Task: estimate the r2SCAN meta-GGA result for HfTi2Ru3 (P4/mmm, no. 123).
Answer: ε″ (interband, 0.5 eV) 15, ε″ (interband, 0.75 eV) 22, ε″ (interband, 1 eV) 20, ε″ (interband, 1.25 eV) 18, ε″ (interband, 1.5 eV) 19 and ε″ (interband, 2 eV) 35

Task: estimate the r2SCAN meta-GGA result for Nb2Pd8Ge (Immm).
Answer: ε″ (interband, 0.5 eV) 42, ε″ (interband, 0.75 eV) 34, ε″ (interband, 1 eV) 32, ε″ (interband, 1.25 eV) 28, ε″ (interband, 1.5 eV) 25 and ε″ (interband, 2 eV) 33

Q: What does r2SCAN meta-GGA give for Yb3Si5 (P-62m, no. 189)?
A: The ε″ (interband, 3 eV) is 16 and the ε″ (interband, 5 eV) is 9.9.

Q: What does r2SCAN meta-GGA give for Ta3Mn4Al (P4/mmm)?
A: The ε″ (interband, 3 eV) is 21 and the ε″ (interband, 5 eV) is 13.

Task: estimate the r²SCAN+rVV10 result for Ag2SnSbSe4 (I4/mmm, no. 139).
Answer: ε″ (interband, 3 eV) 8.5 and ε″ (interband, 5 eV) 6.7

Q: What does r²SCAN+rVV10 give for Ag2AuAsSe4 (I-4, no. 82)?
A: The ε″ (interband, 0.5 eV) is 9.3, the ε″ (interband, 0.75 eV) is 17, the ε″ (interband, 1 eV) is 17, the ε″ (interband, 1.25 eV) is 8.5, the ε″ (interband, 1.5 eV) is 5.0 and the ε″ (interband, 2 eV) is 3.9.

Task: estimate the r2SCAN meta-GGA result for Ba3MgAg2 (P4/mmm, no. 123).
Answer: ε″ (interband, 3 eV) 7.4 and ε″ (interband, 5 eV) 3.5

Q: What does r2SCAN meta-GGA give for VNi4Ru (Cmcm, no. 63)?
A: The ε″ (interband, 3 eV) is 21 and the ε″ (interband, 5 eV) is 6.6.